Crystal & Space group & System & Method & Remark & Result \\
\hline
Sr3MoO6 & P21/c & +2% biaxial strain in the (100) plane & r²SCAN & - & distance from O to its farthest first-shell neighbor 1.951 Å; relative change in the (100) interplanar spacing -1.916 % \\
La3Zn2Ga4 & C2/m, monoclinic & - & PBEsol & - & density ρ 6.787 g/cm³; mean nearest-neighbor separation 2.745 Å; a 10.92 Å; lattice parameter b 4.467 Å; c 8.634 Å; cell angle beta (conventional cell) 106.3 degrees \\
Y4AsP2Se & P2/m, monoclinic & - & HSE06 & - & Debye temperature Θ_D from the average sound velocity 399.6 K \\
LiIn5S4Se4 & P-42m, tetragonal & +2% [110] uniaxial strain & LDA & - & calculated electronic band gap 0.9 eV \\
Ru2NiPtSi2 & P4/mmm, tetragonal & - & optB86b-vdW & - & frequency of the lowest Γ-point optical mode (negative values denote imaginary frequencies) 89.08 1/cm \\
TiIrCuIn & F-43m & - & PBEsol+DMFT & - & highest long-lived on-site d-electron moment in the paramagnetic (PM) phase 0.176 μ_B; max. instantaneous d moment 1.577 μ_B; m*/m_band 1.114 \\
SmAg2Zn & C2/c & - & PET-OMat-S (machine-learned potential) & without LO-TO splitting & top zone-centre optical mode 188 1/cm \\
HfSi5N8 & I-4 & +2% biaxial strain in the (001) plane & GFN1-xTB (tight binding) & - & calculated electronic band gap 2.0 eV \\
Fe4IrCoGe2 & P-4m2, tetragonal & - & PBEsol+DMFT & - & highest long-lived on-site d-electron moment in the paramagnetic (PM) phase 2.497 μ_B; max. instantaneous d moment 2.712 μ_B \\
HfTiRh6In4 & Amm2 & +2% biaxial strain in the (001) plane & r²SCAN & - & V/N 17 Å^3/atom \\
In2ZrCl6 & R-3 & - & HLE17 & - & m_e* 2.64 m_e \\
Rh2Au & P-3m1, trigonal & - & r²SCAN & - & E_form 0.1 eV atom⁻¹ \\